1. cubic aluminum phosphide, Ar interstitial (Ar_i): r²SCAN with HSE06 band edges (remark: a lower state may be missing) single stable charge state of the dopant 0.00 e
2. 2H-molybdenum diselenide, Te dopant on a Se site (TeSe): HSE single stable charge state of the dopant 0.00 e
3. Al1 Ga3 P4 (P-43m), Ce dopant on an Al site (CeAl), chemically ordered alloy: DD-RSH-CAM (remark: not checked against measurements) single stable charge state of the dopant 0.00 e
4. Al8 As7 Sb1 (F-43m), B dopant on an Al site (BAl), ordered alloy, 16e, local environment 3As+1Sb, average bond 2.49 Å: HSE single stable charge state of the dopant 0.00 e
5. B-niobium(V) oxide, Ta dopant on a Nb site (TaNb): DD-RSH-CAM (remark: a further charge may be stable) single stable charge state of the dopant 0.00 e
6. rock-salt PbSe (Fm-3m), O on Se's site: DD-RSH-CAM (remark: this method missed its lab check) single stable charge state of the dopant 0.00 e
7. Al1 Ga1 Sb2 (P-4m2), Sc dopant on an Al site (ScAl), chemically ordered alloy: HSE single stable charge state of the dopant 0.00 e
8. rhombohedral bismuth(III) selenide (R-3m), In dopant on a Bi site (InBi): HSE (remark: a further charge may be stable; this method missed its lab check) single stable charge state of the dopant 0.00 e
9. Al3 Ga1 P4 (P-43m), Sc dopant on an Al site (ScAl), chemically ordered alloy: HSE single stable charge state of the dopant 0.00 e
10. InAl3P4 (P-43m), Er on Al's site, an ordered alloy: HSE single stable charge state of the dopant 0.00 e